rev-vdW-DF2 run on reaction Sc(CH3C(O)CHC(CH2)O)(acac)2* → Sc(acac)2* + CH3C(O)CHC(CH2)O* on Sc/Si-terminated ScSi(010) (axes c < a < b), acac: acetylacetonate (remark: the saddle has no imaginary mode on a rigid slab) finished: stretched Sc-O bond length in the TS geometry (bond breaking) = 4.12 Å, net Bader charge of the adsorbate at the transition state = -2.98 e, E_ZPE(TS) − E_ZPE(IS) = -0.02 eV